| Compound | Symmetry | Functional | Theoretical E_g (direct) [eV] |
|---|---|---|---|
| CaCd2Zn2Te5 | R3m, No. 160 | LDA (VWN) | 0.498 |